formula & symmetry & theory & remark & result \\
\hline
In₂MgCa₂ & C2/m, #12 & DFT (r2SCAN) & - & resistivity–mean free path product along the worst axis 35.1 ×10⁻¹⁶ Ω m² \\
KCa2Cd2Sb3 & Pnma & r2SCAN+rVV10 & - & shortest Cd–Sb bond length 2.79 Å; shortest Ca–Sb bond length 3.19 Å; shortest K–Sb bond length 3.37 Å \\
CrBiO₄Cl & C2/m, #12 & DFT (r2SCAN) & elastically unstable & density ρ 4.98 g/cc \\
WAlO₄ & P2₁/c, #14 & hybrid DFT (HSE06) & - & calculated band-gap energy 0.69 eV \\
InZn₄Sr₅ & P4/mmm, #123 & DFT (r2SCAN) & - & Zn 3d electron count per atom (filled states) 10; DOS-weighted average of E − EF over occupied Zn 3d states -7.18 eV; In 5s electron count per atom (filled states) 1.7; DOS-weighted average of E − EF over occupied In 5s states -5.11 eV; In 5p electron count per atom (filled states) 2.9; DOS-weighted average of E − EF over occupied In 5p states -1.15 eV \\
C13H11Cl2NO2S & P-1 & r2SCAN+rVV10 & - & magnitude of the S quadrupole coupling constant 7.08 MHz; max. NQR freq. (S) 3.56 MHz \\
VNiSe₄ & P2/m, #10 & r2SCAN+rVV10 & - & g(EF) 0.38 per eV per atom \\
In₃Pd₁₂Mg & P4/mmm, #123 & DFT (r2SCAN) & - & shortest Mg–Pd bond length 2.78 Å; dNN(Pd–Pd) 2.78 Å; shortest Pd–In bond length 2.82 Å \\
TiKCs₂Br₆ & Immm, #71 & r2SCAN+U+rVV10 & - & effective hole mass along the crystallographic c axis 4.1 m₀; hole eff. mass (a direction) 4.5 m₀; hole mass along the b-axis 8.3 m₀ \\
CoMn₃As₂ & P4̄m2, #115 & DFT (r2SCAN) & - & g(EF) 0.29 per eV per atom \\
YScAg2Sn2 & P3m1 & DFT (r2SCAN) & - & unscreened Drude plasma frequency ħω_p 1.83 eV; minimum unscreened ħω_p over polarizations 1.29 eV; energy of the lowest plasmon mode 12.93 eV; solar absorptivity of the opaque material 49 %; daylight transmission at 10 nm thickness 22 %; hyperbolic bandwidth 0.00 eV \\
InNi₄Mg & F4̄3m, #216 & DFT (r2SCAN) & - & absorptive part of the interband relative permittivity at 0.5 eV 91; absorptive part of the interband relative permittivity at 0.75 eV 48; absorptive part of the interband relative permittivity at 1 eV 44; absorptive part of the interband relative permittivity at 1.25 eV 30; absorptive part of the interband relative permittivity at 1.5 eV 25; absorptive part of the interband relative permittivity at 2 eV 15 \\